Computed values

Crystal  Symmetry  System  Functional  Remark  Result
Ga2In6As7Sb  Cm, #8  neutral Sb-on-In antisite defect (site 3 of 6), 48-atom host supercell  HSE06  doubtful  net spin moment of the cell 0.500 μB; largest spin moment on one atom 0.048 μB
OsRb2O4(101) surface  I-42m, #121  15.2 Å slab  MS1  doubtful: it includes the strain energy of another functional's geometry  surface energy 0.12 J/m²
Pd2Te3  R-3m, #166  neutral Pd-on-Te antisite defect (3-fold site), 35-atom host supercell  r²SCAN  -  mean outward shift of the defect site's first shell of neighbours -0.375 Å; largest shift of a host atom 0.378 Å
SnMnAg2S4  I-4, #82  -  optPBE-vdW  -  largest spin moment on one atom 4.146 μB
PtY5Te4  I4/mmm, #139  -  PET-OMat-S (machine-learned potential)  -  elastic constant C44 19.25 GPa; Poisson's ratio (Hill average) 0.300; longitudinal speed of sound in a polycrystal 3.782 km/s; transverse speed of sound in a polycrystal 2.022 km/s; elastic Debye temperature 220.2 K
MnMgRbCsF6  Pmmm, #47  -  rSCAN  -  calculated band gap 3.52 eV
TiHf2Se6  -  2D form  rMS-RPBEl  -  ionization energy 5.44 eV
LaRhGe2  Cmcm  (001) surface, 4.3 Å film  HSE06  -  density of states within about 0.2 eV of the Fermi level 0.659 states/eV per atom
PdPt2Ti2  P4/mbm, #127  Ir substitutional on Pt, 1/12 substitution  PBEsol  -  density of states within about 0.4 eV of the Fermi level 0.703 states/eV per atom
BaSrGe3  C2/c  Al substituting for Ge (site 2 of 3), 1 in 18  PBEsol  -  substitution energy -0.01 eV
MnBa3Sb2O9  P-3m1, #164  Mo substitutional on Sb, 1/4 substitution  HSE06  doubtful  largest spin moment on one atom 4.538 μB
S  P32, #145  substitutional Mg dopant (site 1 of 2), 1/27 substitution  OFR2  doubtful: it includes the strain energy of another functional's geometry  substitution energy -1.11 eV
Al2Pt9Mg  P4/mmm, #123  neutral missing Al atom, 48-atom host supercell  r²SCAN  -  density of states within about 0.4 eV of the Fermi level 0.666 states/eV per atom
Ir2VNb  P4/mmm, #123  -  PBEsol  -  calculated band gap 0.00 eV
ZrGeO4  I41/a  Sc substituting for Ge, 1 in 8  r2SCAN+D3(BJ)  -  calculated widest gap near the Fermi level 4.444 eV; calculated gap between filled and empty levels 0.000 eV
TaNb5V2C4  Pm  -  HSE06  -  density of states within about 0.4 eV of the Fermi level 0.293 states/eV per atom
Sb2SeTe2  P-1, #2  neutral Sb-on-Te antisite defect (site 1 of 3), relative to the pure elements, supercell of 30 atoms  PBEsol  doubtful: it includes the strain energy of another functional's geometry  formation energy 0.81 eV
Au5Ti3(110) surface  P4/mmm, #123  9.6 Å slab  r²SCAN  doubtful  density of states within about 0.2 eV of the Fermi level 0.600 states/eV per atom; spin polarisation near the Fermi level 5.29 %; largest spin moment on one atom 1.345 μB
alpha-MoTe2  -  Ge substitutional on Mo, 1/8 substitution  r2SCAN+rVV10  doubtful: the moment doesn't fit the electron count, so bands are partly filled on this k-mesh  net spin moment of the cell 1.248 μB; largest spin moment on one atom 0.372 μB
Ca6AlFeO2  Fm-3m  -  LDA+U  -  density of states within about 0.4 eV of the Fermi level 0.952 states/eV per atom; spin polarisation near the Fermi level -38.72 %; largest spin moment on one atom 3.205 μB
MgAu2Sn  Fm-3m  -  r2SCAN+SOC  doubtful: it includes the strain energy of another functional's geometry  formation energy -0.27 eV per atom
IrCrVSi(110) surface  F-43m, #216  8.2 Å slab  PBEsol  -  mean distance to the nearest neighbour 2.476 Å; distance between the film's outermost nuclei 6.412 Å; shortest distance between two atoms 2.448 Å
ReCl2Br2  Immm, #71  neutral Br self-interstitial, relative to the pure elements, supercell of 30 atoms  MACE-MPA-0+D3(BJ) (machine-learned potential)  -  formation energy 1.43 eV
ScPd2Cu  I4/mmm  -  LDA  doubtful: it includes the strain energy of another functional's geometry  formation energy -0.69 eV per atom